DFT results

Crystal; Symmetry; System; Theory; Planar fault energy [mJ/m²]
hexagonal SiC; #186; (0001) I2 intrinsic stacking fault; PBEsol on r2SCAN geometries; -32.6